Calculated properties

crystal	symmetry	case	functional	remark	result
BiAuCl6	P-1	(101) face, Cl (out of 4 Cl) termination above Cl, Cl, 3 Cl (out of 4 Cl) and Cl, from the bulk band edges	HSE06 hybrid DFT	-	VBM depth below vacuum 8.89 eV
PdGeS3	C2/m	sulfur-site nitrogen (N_S), 4i site, fractional coordinates 0.13, 0, 0.97, growth regime where this defect forms most readily	r2SCAN+rVV10 with HSE06 band edges	-	formation energy in the 0 charge state with the Fermi level at the valence band maximum 3.22 eV; formation energy in the -1 charge state with the Fermi level at the valence band maximum 4.16 eV
Fe2SnBr6Cl2	P-3	-	HSE06 hybrid DFT	-	calculated monolayer bandgap E_g 2.23 eV
Sr2CaBN3	P4/mmm	nitrogen-site vacancy (V_N), Wyck. 1a, frac. coords. 0 0 0	r2SCAN with HSE06 band edges	further charges may be stable	emission FWHM at 300 K for hole capture in charge state +1 0.41 eV
BaSb2F12	P-1	(1-11) face, F termination above F and F	r2SCAN+rVV10	-	specific surface energy 0.25 J/m^2
CuSn2Sb3	Cc	(110) face, Cu termination above Sb and, on the other side, Sb termination above Cu	r2SCAN+rVV10	-	average surface formation energy 0.69 J/m^2; average isotropic surface stress (positive = tensile) 1.0 N/m
BaSrCaMgSi2O8	P3m1	(11-20) face, 2 O termination above BaSrCaMgSi2O4, from the bulk band edges	HSE06 hybrid DFT	-	VBM depth below vacuum 7.10 eV
In3AsSe6	P-1	interstitial H	DD-RSH-CAM	-	charge-state transition level (+1/-1) referenced to the VBM 1.37 eV; charge-state transition level (+1/-1) under the CBM 0.22 eV
TiSn9O20	C2/m	self-trapped hole (STH)	r2SCAN meta-GGA	-	polaron binding energy 0.32 eV; E_t − E_v 1.43 eV; energy cost of the lattice distortion 1.11 eV; activation energy for hopping 0.27 eV
MnPdO4	C2/m	(100) surface, ending in 2 O over MnPd, from the bulk band edges	r2SCAN+U+rVV10	-	E_vac − E_CBM 6.50 eV
ferroelectric LiTaO3	-	oxygen-site carbon (C_O)	HSE06 hybrid DFT	further charges may be stable	charge-state transition level (+4/-2) referenced to the VBM 3.50 eV; charge-state transition level (+4/-2) under the CBM 1.90 eV
Cu2SnSeS2	Cmc21	(110) face, CuS termination above CuS	r2SCAN meta-GGA	-	vacuum work function 5.62 eV
Sr3Al2P4	C2/c	phosphorus-site vacancy (V_P), crystallographic site 8f, atomic coordinates (0.16, 0.08, 0.58)	r2SCAN with HSE06 band edges	-	number of unpaired electrons in the +3 charge state 0.00; number of unpaired electrons in the +2 charge state 1; number of unpaired electrons in the +1 charge state 0.00; number of unpaired electrons in the 0 charge state 1; number of unpaired electrons in the -1 charge state 0.00
RuPSe	P21/c	selenium-site bromine (Br_Se), at the defect's most favorable μ limit	r2SCAN with HSE06 band edges	-	formation energy in the +1 charge state with the Fermi level at the valence band maximum 1.40 eV; formation energy in the 0 charge state with the Fermi level at the valence band maximum 1.89 eV; formation energy in the -1 charge state with the Fermi level at the valence band maximum 2.59 eV
Sr4Ca3Mg	P4/mmm	(101) surface, ending in Sr over Sr	r2SCAN meta-GGA	-	vacuum work function 2.68 eV
BaAsSe3	P21/c	selenium-site bromine (Br_Se), crystallographic site 4e, x/a = 0.13, y/b = 0.19, z/c = 0.95	r2SCAN+rVV10 with HSE06 band edges	further charges may be stable	charge-state transition level (+1/-1) referenced to the VBM 1.18 eV; charge-state transition level (+1/-1) under the CBM 1.23 eV
W2MoSe2S4	P-6m2	tungsten-site rhenium (Re_W), at the defect's most favorable μ limit	r2SCAN+rVV10 with HSE06 band edges	further charges may be stable	formation energy with the Fermi level at midgap 0.99 eV
B2 SnTe	-	(111) face, half a plane of Sn termination above Te	r2SCAN+rVV10	-	perpendicular relaxation of the outermost tin atoms away from the slab's central plane -0.19 Å
C9H21P	P-1	-	r2SCAN+rVV10 with HSE06 band edges	-	Fermi-level limit for hole doping measured upward from the top of the valence band 1.03 eV; depth of the n-type pinning level below E_C 0.60 eV
ZrGe2	Cmcm	(001) surface, ending in ZrGe2 over ZrGe2	r2SCAN meta-GGA	-	mean tensile surface stress (τ_11 + τ_22)/2 2.0 N/m
CaSeO4	Cmce	single O ↔ Se site swap, charge: 0	r2SCAN meta-GGA	ends as another defect, in which an exchanged atom lies far from the site that it was given	E_f (close antisite pair) 9.82 eV
GexSr1−xTe (x = 0.486)	Fm-3m	random substitutional alloy	r2SCAN+rVV10	-	mean atomic volume 33.1 Å3/atom
CuPdOSe	P4/nmm	(110) surface, ending in half a plane of CuOSe over Pd	r2SCAN meta-GGA	-	mean tensile surface stress (τ_11 + τ_22)/2 0.9 N/m
Ca2Au2Pb	P4/mbm	(100) surface, ending in half a plane of Pb over Au	r2SCAN meta-GGA	-	vacuum work function 3.85 eV